Computed values

## an N vacancy with added O near the interface of Si3N4 on the polar faces of GaN, 1.5 Å into the amorphous Si3N4 from interface 1, the Ga face, (0001), of GaN against Si3N4
r2SCAN results
remark: one site in one model; one charge is only metastable; the defect moves or rebonds away from this site; the same calculation in HSE06 missed its lab check
Et − Ev (+1/0), GaN: 2.50 eV

## substitutional Fe on the Ga site near the interface of Al₂O₃ on GaN(0001), 3.4 Å into the GaN from interface 1, the Ga face, (0001), of GaN against Al2O3
r2SCAN results
remark: one site in one model
Et − Ev (+1/0), GaN: 0.00 eV

## N vacancy near the SiO₂/polar-GaN interfaces, 3.2 Å into the GaN from interface 2, the N face, (000-1), of GaN against SiO2, at a site bonded to 4 Ga
TASK results
remark: one site in one model; the same calculation in HSE06 missed its lab check
Et − Ev (+1/-1), GaN: 2.53 eV

## V_N + H near the Al₂SiO₅/GaN(0001) interface, 1.5 Å into the GaN from interface 1, the Ga face, (0001), of GaN against Al2SiO5
HSE06 results
remark: one site in one model; one charge is only metastable; the passivant doesn't stay bonded at the defect; includes a wider rearrangement of the stack; its depth differs with its charge; this method missed its lab check
Et − Ev (+2/+1), GaN: 3.39 eV
Et − Ev (0/-1), GaN: 3.65 eV